Computed values

In-Ga-O in the amorphous phase (In:Ga at. ratio 1:5), Ga atom (bonded to 5 O at 1.81 to 2.20 Å), defect-free, quenched sample 5
functional: HSE06 on r2SCAN geometries
remark: such values missed their lab check; a learned potential made the glass; the sign means little, as η is near 1
⁷¹Ga quadrupolar coupling constant C_Q: -24.1 MHz

N migration (outward) at NiAl(100) (Al termination), 1.5 N atoms/nm², from its most stable site 2.15 to 4.3 Å deep to that up to 2.15 Å deep
functional: BEEF-vdW + harmonic transition-state theory on rescaled rev-vdW-DF2 geometries and vibrations
remark: not checked against measurements; run without spin, though it may be magnetic
log₁₀ rate constant (s⁻¹) at 200 °C: 9.5
log₁₀ rate constant (s⁻¹) at 300 °C: 10.1
log₁₀ rate constant (s⁻¹) at 400 °C: 10.6

aqueous cleavage of the Si-Ge bond of SiH-Ge at a corner of a ten-atom cage cut from silicon and capped with H, as on a (111) face, with Si elsewhere (a cluster model of SiGe) by water, 3 further explicit waters, in pure water, associative path
functional: B3LYP-D4/C-PCM
remark: this method missed its lab check; rough, as its top isn't a saddle; ωB97M-V's barriers for Ge and SiGe are far above those from measured etch rates
ΔG(lower → upper point) at T = 25 °C using the barrier-determining pair from ωB97M-V: 131.6 kJ/mol

TS of the ligand exchange InF3(g) + SiH(CH3)3(g) → InHF2(g) + SiF(CH3)3(g), singlet path
functional: ωB97X-D3(BJ)
d(Si–F) of the forming bond: 2.03 Å
MBO(Si···F) for the bond being formed: 0.42

single C atom inserted into amorphous Ti42C17N41, in one cell, at the highest saddle of the easiest endless path, with nearby atoms N 2.03, Ti 2.05, Ti 2.08, Ti 2.10, Ti 2.21, N 2.27, Ti 2.30 Å away, without zero-point energy
functional: DFT (r2SCAN)
remark: not checked against measurements; an unconverged hop may be higher; exchange with the host's own atoms wasn't searched, and may be easier; for H in metallic glasses such barriers are mostly above the measured ones; a learned potential made the glass
activation energy of permeability per atom relative to diamond: 3.27 eV

(CH3)2NNH2 adsorbed on the (0001) surface of Ru precovered with 1.9 chd per nm², 1.59 nm² cell, chd: 1,3-cyclohexadiene
functional: rev-vdW-DF2
q_Bader(ads): 0.13 e
ΔΦ_ads: -0.38 eV
ω_max of the adsorbate (harmonic): 3319 cm-1

surface reaction SiH3CH3* → SiH2CH3* + H* over PtSi(011), Si-terminated, axes b < a < c, with a preadsorbed Pt density of 17.7 per nm², 1.58 nm² cell
functional: harmonic transition-state theory on r2SCAN+rVV10//rev-vdW-DF2
remark: the same calculation in rev-vdW-DF2 missed its lab check on clean surfaces' barriers; an adsorbed state may be short-lived; no saddle was found on the path
log10 of the reverse rate constant in s⁻¹ at 300 °C, per site at unit coverages: 2.4

the reaction cyclo[CH(O)CHCH2CH2CHCH]* + O* → cyclo[CH(O)CHCHCH2CHCH]* + OH* on Rh(100)
functional: harmonic transition-state theory on r2SCAN+rVV10//rev-vdW-DF2
remark: the same calculation in rev-vdW-DF2 missed its lab check on barriers
log10 of the forward rate constant in s⁻¹ at 200 °C, per site at unit coverages: -1.4
log10 of the forward rate constant in s⁻¹ at 300 °C, per site at unit coverages: 1.0
log10 of the forward rate constant in s⁻¹ at 400 °C, per site at unit coverages: 2.8

OH-terminated m-HfO2(-111) (terminal OH: 2.3 nm⁻², bridging OH: 2.3 nm⁻²), surface O atom (bonded to H and Hf, and to Si of the adsorbate; 0.2 Å above the adsorbate-free surface's top heavy atom) beside intact adsorbed SiMe2Cl2, coverage 0.76 per nm²
functional: HSE06 ΔSCF on r2SCAN+rVV10 geometries
remark: its lab check passed, but had no case like this; partly dissociated, with a bond stretched by over 18%; at best metastable, as a reacted form is lower
O 1s binding energy (referenced to the vacuum level of the adsorbate-free surface, calibrated to one measured line): 538.01 eV
O 1s BE shift from the substrate signal: 2.82 eV

clean Pt(111), band of the Mo-Cl stretch of Cl bonded to Mo (one mode per cell) at the reacting site after the step MoO2Cl2 → MoO2Cl* + Cl*, 1.1 nm² cell
functional: r2SCAN+rVV10
remark: the product may have lower forms
⟨d⟩ of the stretching bonds: 2.257 Å
Cartesian force constant of the bonded pair projected onto the bond axis: 14.4 eV/Å²

N_O + H near the a-Al2O3/bixbyite-In2O3(001) interface, 7.2 Å into the bixbyite In2O3 from interface 1
functional: hybrid DFT (HSE06)
remark: one site in one model; the passivant doesn't stay bonded at the defect; includes a wider rearrangement of the stack; an unsure charge correction; its depth differs with its charge; this method missed its lab check
ε(+5/0) relative to the valence band maximum of bixbyite In2O3: 1.36 eV

Cl2 adsorbed on bare rutile-phase SnO2(110), coverage 0.78 per nm², intact
functional: r2SCAN+rVV10
remark: at best metastable, as a reacted form is lower in r2SCAN+rVV10
shortest bond length between an Cl atom of the adsorbate and an Sn atom of the surface: 2.73 Å
largest change in d(Cl–Cl) from the free to the adsorbed molecule: 0.090 Å

amorphous Ga-Zn oxide (Ga:Zn = 2:1), Zn atom (bonded to 4 O; 3.51 Å from the defect) at interstitial H (charge -1; as H on metal; nearest metals Ga at 1.5 Å, Ga at 3.3 Å, Zn at 3.3 Å, Ga at 3.3 Å and Ga at 3.4 Å)
functional: DFT (r2SCAN)
remark: such values missed their lab check; a learned potential made the glass; usually not the lowest form at this charge; includes a lasting rearrangement of the glass
⁶⁷Zn NQCC (C_Q): 30.7 MHz
quadrupolar asymmetry parameter η_Q: 0.34

the reaction Mo(cyclo[CCHCHCHCH])* → Mo* + cyclo[CCHCHCHCH]* on Mo(110)
functional: harmonic transition-state theory on optB88-vdW//rev-vdW-DF2
remark: the same calculation in rev-vdW-DF2 missed its lab check on barriers; an adsorbate's ring lies on the surface, and has nearly left its metal; the saddle has no imaginary mode on a rigid slab
log10 k_fwd (s⁻¹) at 200 °C: 10.4
log10 k_fwd (s⁻¹) at 300 °C: 10.7
log10 k_fwd (s⁻¹) at 400 °C: 10.9

protonolysis reaction Nb(CH3)3Cl2(g) + CH3OH(g) → Nb(CH3O)(CH3)3Cl(g) + HCl(g)
functional: transition-state theory with Eckart tunneling on ωB97M-V//ωB97X-D3(BJ)
remark: this method missed its lab check on rates
log10 of the bimolecular rate constant in cm³/(molecule·s) at 100 °C (high-pressure limit): -17.3
log10 of the bimolecular rate constant in cm³/(molecule·s) at 200 °C (high-pressure limit): -16.7
log10 of the bimolecular rate constant in cm³/(molecule·s) at 300 °C (high-pressure limit): -16.2
log10 of the bimolecular rate constant in cm³/(molecule·s) at 400 °C (high-pressure limit): -15.8

cubic BN, carbon replacing nitrogen neighboring a vacant boron site, charge 0, spin 1, about C3v symmetry, nucleus: C with 3 B at 1.56 Å, part of the defect, 2.78 Å from the atom with the most spin
functional: DD-PBE0 on HSE06 geometries
¹³C Fermi contact term a: -1.60 MHz
¹³C anisotropic hyperfine parameter b (A∥ = a + 2b): -4.10 MHz
N↑ − N↓ in the atom's Voronoi cell: -0.081 electrons